{"formula": "rhombohedral HgCdSTe", "sg": "R3m, no. 160", "case": "using the HgZnSTe cell parameters", "xc": "PBE", "average distance from each atom to its closest neighbor [angstrom]": 2.570, "mean distance between the cadmium site and the 4 closest atoms [angstrom]": 2.638}
{"formula": "2H-WTe2", "sg": "P63/mmc", "xc": "LDA", "single-crystal elastic constant C33 [GPa]": 74.28, "single-crystal elastic constant C44 [GPa]": 32.29, "Poisson's ratio (Voigt–Reuss–Hill average)": 0.184}
{"formula": "monoclinic CaCH2O3Cl", "sg": "C2/m, no. 12", "case": "+2% (001) biaxial strain, out-of-plane dimension fixed", "xc": "r2SCAN", "calculated minimum direct band gap [eV]": 4.176}
{"formula": "rhombohedral AlB4Sb5", "sg": "R3m, no. 160", "xc": "PET-MAD-S 1.6 (machine-learned potential)", "formation energy per atom [eV atom⁻¹]": 0.3}